Formula  Symmetry  Method  RPA equilibrium volume [Å^3/atom]
trigonal Ba1 K2 Po2  P-3m1  the RPA on the volume (on PBEsol's orbitals)  45.36